First-principles data

[r²SCAN+rVV10] (101) face of α-cristobalite (SiO2) bearing 4.9 single silanols (≡Si–OH) per square nanometre, reaction Mg-O-H* + AlMe3 → Mg-O-AlMe2* + CH4 (next cycle's ligand exchange; following O-H* + MgCp2 → O-Mg(C5H5)* + CpH and then O-Mg(C5H5)* + H2O → O-Mg(OH)* + CpH; the grafted Mg is bonded to two O and one OH of the surface), periodic cell with a 1.63 nm² cross section (remark: the reference surface relaxed to a lower form; the starting fragment isn't quite the equation's; the surface rearranged as it relaxed): highest occupied level of the slab relative to the vacuum level after the reaction and removal of any gaseous product = -6.53 eV, post-reaction slab LUMO (vs. vacuum, any volatile product removed) = -1.53 eV, outward dipole moment change Δμ per cell after the reaction step, relative to the surface before it, excluding any gas-phase product = -0.28 e Å
[DD-PBE0 on r²SCAN+rVV10 geometries] (001)-stacked superlattice of MgO and ZnO, both in the sodium chloride structure, period: 1 + 1 cation planes, stress: zero, space group: P4/mmm (remark: not checked against measurements): calculated band gap = 4.14 eV
[r2SCAN meta-GGA] alpha-aluminium oxide, tellurium atom occupying an oxygen lattice site, spin magnetic moments of 1 and 0 μB in charge states +5 and +4, respectively, metastable in charge state +4 (remark: it has rearranged away from the named sites; an unsure charge correction): total mass-weighted distortion ΔQ (+5/+4) = 2.39 amu^½ Å, maximum atomic displacement between charge states +5 and +4 = 0.16 Å
[PBEsol on r²SCAN geometries] HfO2 (hafnium dioxide), primary Hf recoil, baddeleyite-type P2_1/c (a < b < c, β = 99°), 7-fold coordinated by O, 192 atoms, T = 0 K, PKA direction [0.39 -0.19 -1], 57° from the direction toward a bonded neighbour, passing 1.2 Å from the O atom 3.5 Å ahead, one run at E_PKA = 42.8 eV (remark: not checked against measurements): stored defect energy after relaxation = 2.77 eV
[harmonic transition-state theory on optB88-vdW//rev-vdW-DF2] SiH3CH3(ads) → SiH2CH3(ads) + H(ads) on Si-terminated tetragonal WSi2(112), N(CH3)2-precovered at 4.0 nm⁻², simulation cell of 1.24 nm² in the surface plane (remark: the same calculation in rev-vdW-DF2 missed its lab check on clean surfaces' barriers): lg(k_fwd/s⁻¹) at 200 °C = 0.1, lg(k_fwd/s⁻¹) at 300 °C = 1.9, lg(k_fwd/s⁻¹) at 400 °C = 3.2, 300 °C reverse rate constant per site at unit coverages, log10(k/s⁻¹) = -1.1, log10(sr) at 300 °C, with sr the reactive sticking coefficient without blocking by the layer = -9.9
[DD-PBE0] Cl_i in a melt-quenched a-InGaZnO4 model, dT/dt = -3 K/ps during the quench, at a site where it relaxes in charge state -1 to a chloride ion with Cl–Zn bond lengths of 2.47, 2.59 and 2.83 Å, Fermi level at the CBM, relative to ½Cl2 (remark: a learned potential made the glass; not checked against measurements; one site in one model; includes a lasting rearrangement of the glass): formation energy in charge state -1 = -1.15 eV
[HSE06 hybrid DFT] O-vacancy diffusion along the (100) twin boundary in m-ZrO2, Q = 0 (remark: the same calculation in r2SCAN missed its lab check; not relaxed in its magnetic state): segregation energy relative to the same defect in bulk ZrO2 (negative = favourable) = 0.03 eV
[r²SCAN+rVV10 on rev-vdW-DF2 geometries] bare CoSi2(111), ending in a Si-Co-Si trilayer, ordered monolayer of the thiol C18H38S (R-SH → RS* + ½ H2, R = octadecyl), coverage 4.1 molecules nm⁻², 2 per surface cell (remark: not checked against measurements): per-molecule reaction energy ΔEr (from the uncoated surface and gaseous reactant, ΔEr < 0 favorable) = -2.97 eV, work function Φ of the uncoated substrate = 5.34 eV